Calculated properties

optB88-vdW//r2SCAN+rVV10 predicts that the reaction [C6H5S]* + MoCl5 → Cl* + [C6H5S]MoCl4 at a full inhibitor layer of benzenethiol (bound by PhSH + OH* → C6H5S* + H2O; 2.7 per nm²) on amorphous Al2O3 with 7.2 OH per nm² (1.11 nm² cell) (remark: not checked against measurements; one patch of a glass that a learned potential made; the slab has a lower form) has a reaction energy (from the separated reactants to the separated products) of -0.57 eV.
rev-vdW-DF2 predicts that the reaction cyclo[CH2CHCHCHCHCH]* → C6H6* + H* on Al-terminated Al3Ti(110) (remark: not checked against measurements) has a reaction energy (each species adsorbed separately) of -0.34 eV.
r2SCAN+rVV10//rev-vdW-DF2 predicts that the reaction Rh(CH2CHCH2)2(CH2CCH2)* → Rh(CH2CHCH2)2* + CH2CCH2* on Si-terminated MnP-type RhSi(011) (axes b < a < c) (remark: this method puts whole depositions too far uphill) has a reaction energy (each species adsorbed separately) of -0.68 eV.
r2SCAN+rVV10 gives the reaction OH* + Hhfac → hfac* + H2O (Hhfac = hexafluoroacetylacetone (enol)) on model SiOCH: methylated a-SiO$_2$, 2.8 Si-CH$_3$ nm⁻², 1.4 OH nm⁻² (1.45 nm² cell) (remark: not checked against measurements; one patch of a glass that a learned potential made; the slab may have a lower form) a reaction energy (from the separated reactants to the adsorbed products) of -0.07 eV, a reaction energy (from the separated reactants to the separated products) of 0.18 eV and a desorption energy of the gaseous product of 0.25 eV.